Computed values

With HSE06, we obtain for the (010) surface of SrCF in C2/m (4.1 Å film) a mean NN distance of 1.964 Å, a vertical distance between the film's topmost and bottommost nuclei of 2.159 Å and a shortest interatomic distance of 1.252 Å.
Calculations on the (101) surface of KRh2P2 in I4/mmm (7.4 Å film) with r2SCAN yield a mean NN distance of 2.509 Å, a vertical distance between the film's topmost and bottommost nuclei of 6.465 Å and a shortest interatomic distance of 2.227 Å.
Calculations on the (1 1 0) Ni<sub>2</sub>LaGeSb surface in P4/nmm (8.6 Å thick film) with r2SCAN yield a mean NN distance of 2.550 Å, a vertical distance between the film's topmost and bottommost nuclei of 7.128 Å and a shortest interatomic distance of 2.331 Å.
With PBEsol, we obtain for the (11-20) Ga<sub>2</sub>Fe<sub>3</sub> surface in R-3m (8.1 Å thick film) a mean NN distance of 2.405 Å, a vertical distance between the film's topmost and bottommost nuclei of 6.406 Å and a shortest interatomic distance of 2.362 Å.
With r2SCAN, we obtain for the (1 1 0) AuNbZr<sub>2</sub> surface in P4/mmm (7.3 Å thick film) a mean NN distance of 2.883 Å, a vertical distance between the film's topmost and bottommost nuclei of 4.821 Å and a shortest interatomic distance of 2.824 Å.
With r2SCAN, we obtain for the (0001) surface of Ag4Cu in R-3m (11.4 Å film) a mean NN distance of 2.753 Å, a vertical distance between the film's topmost and bottommost nuclei of 9.054 Å and a shortest interatomic distance of 2.683 Å.
With r2SCAN, we obtain for the (1 0 0) HfGeSe surface in P4/nmm (7.4 Å thick film) a mean NN distance of 2.651 Å, a vertical distance between the film's topmost and bottommost nuclei of 6.052 Å and a shortest interatomic distance of 2.593 Å.
With r2SCAN, we obtain for the (1 0 1) Au<sub>4</sub>Pt surface in I4/m (3.4 Å thick film) a mean NN distance of 2.699 Å, a vertical distance between the film's topmost and bottommost nuclei of 2.572 Å and a shortest interatomic distance of 2.677 Å.